Calculated properties

DD-r2SCAN run on monoclinic HfO2 (space group P21/c), Sn on Hf's site next to interstitial H, net spin 0 μB at charge -1 and 1 μB at charge -2, in a metastable form at charge -2 (remark: one charge is never the lowest (negative U); the pair isn't bound at some charges; the host also self-traps holes; such values missed their lab check) finished: emission linewidth at 0 K for hole capture by the -2 charge state = 0.63 eV
DFT (r2SCAN) run on ordered Hf0.5Zr0.5O2 (space group No. 7), pair made of a vacancy on the oxygen sublattice and a lanthanum substitutional on zirconium, on the O site with 1 Hf + 2 Zr neighbours at a mean 2.11 Å, net spin 0 μB at charge +1 and 1 μB at charge 0 (remark: the host also self-traps holes; such values missed their lab check) finished: emission linewidth at 0 K for hole capture by the 0 charge state = 0.49 eV